DFT results

formula	space group	system	functional	result
La2Zr2O5S2	I4/mmm	-	an independent-particle absorption spectrum (r2SCAN, shifted to HSE06's gap)	calculated height of the onset of absorption above the band gap 0.71 eV; birefringence at 589 nm 0.015; refractive index at 589 nm 2.27
chalcopyrite MgSiP2	-	-	an independent-particle absorption spectrum (r2SCAN+rVV10, shifted to HSE06's gap)	calculated height of the onset of absorption above the band gap 0.89 eV; birefringence at 589 nm 0.044; refractive index at 589 nm 3.01
pyrochlore Y2Pt2O7	-	gap: HSE06, wavelength: 275, thickness: 500	an independent-particle absorption spectrum (r2SCAN, shifted to HSE06's gap)	calculated height of the onset of absorption above the band gap 0.58 eV; refractive index at 275 nm 3.12; birefringence at 275 nm 0.000
CuV2O6	P-1	gap: HSE06, wavelength: 193, thickness: 500	an independent-particle absorption spectrum (r2SCAN, shifted to HSE06's gap)	calculated height of the onset of absorption above the band gap 0.35 eV; refractive index at 193 nm 2.46; birefringence at 193 nm 1.177
MnGeF6	Fm-3m	gap: HSE06, wavelength: 193, thickness: 500	an independent-particle absorption spectrum (r2SCAN+U, shifted to HSE06's gap)	calculated height of the onset of absorption above the band gap 0.76 eV; refractive index at 193 nm 1.61; birefringence at 193 nm 0.136
BaSr3Ti4O12	P4/mmm	gap: own, wavelength: 589, thickness: 500	r²SCAN	calculated height of the onset of absorption above the band gap 0.33 eV; calculated Kane energy of the transition across the least direct gap 0.00 eV; refractive index at 589 nm 2.38; birefringence at 589 nm 0.002
lanthanum gallium selenide La3GaSe6	Cmc21	-	an independent-particle absorption spectrum (r2SCAN, shifted to HSE06's gap)	calculated height of the onset of absorption above the band gap 0.20 eV; birefringence at 589 nm 0.078; refractive index at 589 nm 2.77
calcium tantalum molybdenum oxide Ca2TaMoO6	P21/c	-	an independent-particle absorption spectrum (r2SCAN, shifted to HSE06's gap)	calculated height of the onset of absorption above the band gap 0.61 eV; birefringence at 589 nm 0.057; refractive index at 589 nm 2.42
Cd3ZnSe4	P-43m	gap: HSE06, wavelength: 193, thickness: 500	an independent-particle absorption spectrum (r2SCAN+rVV10, shifted to HSE06's gap)	calculated height of the onset of absorption above the band gap 0.02 eV; refractive index at 193 nm 2.25; birefringence at 193 nm 0.000
ordered Mg0.75Zn0.25Te	P-43m	-	an independent-particle absorption spectrum (r2SCAN, shifted to G0W0's gap)	calculated height of the onset of absorption above the band gap 0.02 eV; birefringence at 589 nm 0.000; refractive index at 589 nm 2.37
calcium silver hafnium fluoride Ca3AgHf3F20	P63/m	gap: HSE06, wavelength: 589, thickness: 500	an independent-particle absorption spectrum (r2SCAN, shifted to HSE06's gap)	calculated height of the onset of absorption above the band gap 0.01 eV; refractive index at 589 nm 1.72; birefringence at 589 nm 0.621
K2Sb4O11	C2/m	gap: own, wavelength: 589, thickness: 500	r²SCAN	calculated height of the onset of absorption above the band gap 0.52 eV; calculated Kane energy of the transition across the least direct gap 0.00 eV; refractive index at 589 nm 1.77; birefringence at 589 nm 0.036
KAlSb4	Pnma	gap: own, wavelength: 589, thickness: 500	r2SCAN+rVV10	calculated height of the onset of absorption above the band gap 0.12 eV; calculated Kane energy of the transition across the least direct gap 0.00 eV; refractive index at 589 nm 4.37; birefringence at 589 nm 0.901
CdSnAsP	I212121	-	an independent-particle absorption spectrum (r2SCAN, shifted to HSE06's gap)	calculated height of the onset of absorption above the band gap 0.11 eV; birefringence at 589 nm 0.104; refractive index at 589 nm 4.09
Ag2HgSiO4	Fmm2	-	an independent-particle absorption spectrum (r2SCAN+rVV10, shifted to HSE06's gap)	calculated height of the onset of absorption above the band gap 0.40 eV; birefringence at 589 nm 0.158; refractive index at 589 nm 2.18
rubidium cadmium tin sulfide Rb2CdSnS4	I-42m	gap: own, wavelength: 589, thickness: 500	r²SCAN	calculated height of the onset of absorption above the band gap 0.03 eV; calculated Kane energy of the transition across the least direct gap 3.91 eV; refractive index at 589 nm 2.25; birefringence at 589 nm 0.196